Calculated properties

Crystal; Symmetry; System; Method; Remark; Result
CdAs₂; I4₁22, no. 98; -; DFT (r2SCAN); -; "G_Hill 21.99 GPa; Young's modulus E in the Hill approximation 56.72 GPa; elastic stiffness coefficient c11 52.78 GPa; elastic stiffness coefficient c12 39.04 GPa; elastic stiffness coefficient c13 34.22 GPa"
Ga₃NAs₂; I-4m2, no. 119; +1.5% biaxial strain in (001), no Poisson relaxation; DFT (r2SCAN); doubtful: the result may have an error that comes from the set-up or the analysis; longest Ga bond length in the first coordination shell 2.412 angstrom
K2YO6I; Fm-3m; -; SCAN+rVV10; -; heat of formation -2.07 eV/atom
monoclinic WO₃; P2₁/c, no. 14; uniaxially strained by +1% along [010]; DFT (r2SCAN); doubtful: the cell isn't fully relaxed; frequency of the lowest Γ-point optical mode (negative values denote imaginary frequencies) 37.72 cm-1